{"compound": "hydroxylated anatase TiO2(001) surface (4.7 terminal OH/nm²)", "system": "surface Ti atom (bonded to 5 O, and to O of the adsorbate; 1.3 Å below the adsorbate-free surface's top heavy atom) beside the adsorbed product of the step O-TiI3* + H2O → O-TiI2(OH)* + HI (earlier: TiI4 binds at O-H and loses I as HI), surface coverage 0.78 nm⁻²", "method": "r²SCAN+rVV10", "remark": "the real surface's full reconstruction is left out; the product may have lower forms", "minimum Ti–O bond length [angstrom]": 1.77, "Ti-O bond length (max) [angstrom]": 2.07, "length of the Ti-O bond to the adsorbed species [angstrom]": 2.02}